Calculated properties

compound	space group	system	functional	total magnetic moment per atom [μB per atom]
Mg4VN4	P-43m	+2.4% biaxial strain in the (001) plane	r2SCAN+rVV10	0.11